Computed values

C [Fd-3m], substitutional Mo (Mo<sub>C</sub>), charge -1, spin 1/2, about D2d symmetry, nucleus: C with 4 C at 1.52 to 1.54 Å, 5.06 Å from the atom with the most spin, mean of 4 alike; HSE; ¹³C hyperfine tensor eigenvalue with the smallest absolute value 2.52 MHz; principal ¹³C hyperfine coupling constant of intermediate magnitude 2.55 MHz; principal ¹³C hyperfine coupling constant of largest magnitude 3.00 MHz; core-polarization correction to the ¹³C Fermi-contact hyperfine coupling 0.02 MHz